DFT results

At the r²SCAN level, Sb substituting for Ag in delafossite AgInO2 (R-3m) (1 in 7) (remark: doubtful: differences from other cells or methods may come from unequal k-meshes, smearings or other settings) shows a max. atomic spin moment ms of 0.306 Bohr magnetons. According to r2SCAN+rVV10, a Cl_Te center (6-fold site) in GeAs2Te4 (No. 166) (1 in 16) has a theoretical largest gap near EF of 0.372 eV and a theoretical HOMO-LUMO energy gap ΔEHL of 0.000 eV.